{"formula": "Y₂Pd₃AgSn₄", "sg": "P4̄m2, tetragonal", "xc": "r2SCAN", "ρλ product along the least favorable axis [×10⁻¹⁶ Ω m²]": 17.3}